Computed values

| Compound | Case | Theory | Remark | Harmonic-oscillator adsorption free energy at 10 Pa, 200 °C [eV] | Harmonic-oscillator adsorption free energy at 10 Pa, 300 °C [eV] | Harmonic-oscillator adsorption free energy at 10 Pa, 400 °C [eV] |
|---|---|---|---|---|---|---|
| W(CH₃)₆ on W(110) | - | r²SCAN+rVV10//rev-vdW-DF2 | the same calculation in rev-vdW-DF2 missed its lab check on binding energies | 0.15 | 0.40 | 0.65 |
| MoOI adsorbed on Si-terminated tetragonal MoSi2(112) | - | r²SCAN+rVV10//rev-vdW-DF2 | the same calculation in rev-vdW-DF2 missed its lab check on binding energies | -4.44 | -4.14 | -3.84 |
| SiCl2F2 adsorbed on Si-terminated NiSi2(111) | - | r²SCAN+rVV10//rev-vdW-DF2 | the same calculation in rev-vdW-DF2 missed its lab check on binding energies | 0.86 | 1.09 | 1.32 |
| Al(C₂H₅)Cl₂ adsorbed on the Al/Co termination of CoAl(110) | - | r²SCAN+rVV10//rev-vdW-DF2 | the same calculation in rev-vdW-DF2 missed its lab check on binding energies; some starts fell apart, so it may be short-lived; the slab's lower magnetic state isn't used | -0.67 | -0.40 | -0.14 |
| AlBr2I adsorbed on Al/Sc-terminated Al3Sc(111) | - | rev-vdW-DF2 | this method missed its lab check on binding energies; some starts fell apart, so it may be short-lived | -0.94 | -0.67 | -0.42 |
| CH₃NH₂ on Mo(110) | - | rev-vdW-DF2 | this method missed its lab check on binding energies | -0.06 | 0.18 | 0.42 |
| TaF₅ adsorbed on the N-terminated (101̄1) surface of ε-TaN | - | optB88-vdW//rev-vdW-DF2 | the same calculation in rev-vdW-DF2 missed its lab check on binding energies; some starts fell apart, so it may be short-lived | -2.06 | -1.77 | -1.48 |
| cyclo[C(CH₂)CHCHCHCH] on Ni-terminated δ-Ni₂Si(100) (axes b < a < c) | - | r²SCAN+rVV10//rev-vdW-DF2 | the same calculation in rev-vdW-DF2 missed its lab check on binding energies | -1.69 | -1.40 | -1.12 |
| HCl adsorbed on the Si-terminated Mo₅Si₃(110) surface | - | r²SCAN+rVV10//rev-vdW-DF2 | the same calculation in rev-vdW-DF2 missed its lab check on binding energies | 0.71 | 0.90 | 1.09 |
| Al(N(CH₃)₂)2Br* on Al-terminated Al₃Ta(110) | - | optB88-vdW//rev-vdW-DF2 | the same calculation in rev-vdW-DF2 missed its lab check on binding energies | -1.57 | -1.25 | -0.93 |
| CH₂NH adsorbed on the Si-terminated Mo₃Si(110) surface | - | RPBE//rev-vdW-DF2 | the same calculation in rev-vdW-DF2 missed its lab check on binding energies | 0.43 | 0.70 | 0.97 |
| Hf/N-terminated HfN(100) with adsorbed cyclo-CH₂CH₂CH₂CH₂CH₂ | - | r²SCAN+rVV10//rev-vdW-DF2 | the same calculation in rev-vdW-DF2 missed its lab check on binding energies; the program warned about an electronic state | 0.55 | 0.78 | 1.01 |
| NO adsorbed on Co/Si-terminated CoSi2(110) | - | optB88-vdW//rev-vdW-DF2 | the same calculation in rev-vdW-DF2 missed its lab check on binding energies | -0.96 | -0.72 | -0.49 |
| SiCl₃F adsorbed on the Si-terminated NbSi₂(101̄2) surface | - | r²SCAN+rVV10//rev-vdW-DF2 | the same calculation in rev-vdW-DF2 missed its lab check on binding energies | 0.81 | 1.05 | 1.29 |
| AlCl₃ on Rh(211) | - | RPBE//rev-vdW-DF2 | the same calculation in rev-vdW-DF2 missed its lab check on binding energies; some starts fell apart, so it may be short-lived | -0.38 | -0.13 | 0.12 |
| Ti(C₆H₆)₂/γ-TiAl(110) (Al-terminated) | - | rev-vdW-DF2 | this method missed its lab check on binding energies | 0.55 | 0.80 | 1.05 |
| Al(CH₃CH(CH₂)CH₃)2(acac)/IrAl(110) (Al/Ir-terminated) | acac: acetylacetonate | r²SCAN+rVV10//rev-vdW-DF2 | the same calculation in rev-vdW-DF2 missed its lab check on binding energies | -0.60 | -0.23 | 0.13 |
| HCl adsorbed on Si-terminated tetragonal WSi2(112) | - | rev-vdW-DF2 | this method missed its lab check on binding energies | 0.69 | 0.89 | 1.08 |
| O₂ adsorbed on the Co/Si termination of CoSi(100) | - | r²SCAN+rVV10//rev-vdW-DF2 | the same calculation in rev-vdW-DF2 missed its lab check on binding energies; some starts fell apart, so it may be short-lived; the slab's lower magnetic state isn't used | -1.06 | -0.82 | -0.57 |
| CH₃CH₂CH₃/IrSi(011), Si-terminated, axes b < a < c | - | r²SCAN+rVV10//rev-vdW-DF2 | the same calculation in rev-vdW-DF2 missed its lab check on binding energies | 0.66 | 0.87 | 1.08 |
| Ni(iPr-amd)2 adsorbed on Al/Ni-terminated NiAl(110) | iPr-amd: N,N'-diisopropylacetamidinate | rev-vdW-DF2 | this method missed its lab check on binding energies | -0.36 | 0.00 | 0.35 |
| CH₃C(CH₂)OH on the Ru/Si-terminated CsCl-type RuSi(110) surface | - | rev-vdW-DF2 | this method missed its lab check on binding energies | 0.35 | 0.61 | 0.86 |
| Al(Me-amd)Cl2 adsorbed on Al-terminated RuAl(100) | Me-amd: N,N'-dimethylacetamidinate | r²SCAN+rVV10//rev-vdW-DF2 | the same calculation in rev-vdW-DF2 missed its lab check on binding energies | -0.84 | -0.51 | -0.18 |
| MoOCl2 adsorbed on Mo/N-terminated β-Mo2N(001) | - | rev-vdW-DF2 | this method missed its lab check on binding energies; some starts fell apart, so it may be short-lived | -3.49 | -3.19 | -2.88 |
| Hhfac adsorbed on Al-terminated θ-CuAl2(001) | Hhfac: hexafluoroacetylacetone (enol) | r²SCAN+rVV10//rev-vdW-DF2 | the same calculation in rev-vdW-DF2 missed its lab check on binding energies | -1.78 | -1.47 | -1.16 |
| NH₃ on Ru(0001) | - | r²SCAN+rVV10//rev-vdW-DF2 | the same calculation in rev-vdW-DF2 missed its lab check on binding energies | -0.17 | 0.04 | 0.26 |
| Al(Me-amd)(CH3)2 adsorbed on Co(0001) | Me-amd: N,N'-dimethylacetamidinate | optB88-vdW//rev-vdW-DF2 | the same calculation in rev-vdW-DF2 missed its lab check on binding energies | -0.08 | 0.27 | 0.60 |
| HCl adsorbed on Si-terminated C49-TiSi2(021) (axes a < c < b) | - | optB88-vdW//rev-vdW-DF2 | the same calculation in rev-vdW-DF2 missed its lab check on binding energies | 0.70 | 0.89 | 1.09 |
| CH₃CH₂NHCH₃ adsorbed on the Ni/Si termination of NiSi(111) | - | RPBE//rev-vdW-DF2 | the same calculation in rev-vdW-DF2 missed its lab check on binding energies | 0.68 | 0.94 | 1.20 |
| HN(CH₃)₂ adsorbed on the Si/Ti termination of Ti₅Si₃(0001) | - | r²SCAN+rVV10//rev-vdW-DF2 | the same calculation in rev-vdW-DF2 missed its lab check on binding energies; run without spin, with rev-vdW-DF2's change with spin added; the program warned about an electronic state | -0.22 | 0.03 | 0.28 |
| SiHF3 adsorbed on Si-terminated PtSi(011) (axes b < a < c) | - | optB88-vdW//rev-vdW-DF2 | the same calculation in rev-vdW-DF2 missed its lab check on binding energies | 0.80 | 1.01 | 1.22 |
| NHNH adsorbed on Pt(111) | - | rev-vdW-DF2 | this method missed its lab check on binding energies | -0.29 | -0.03 | 0.23 |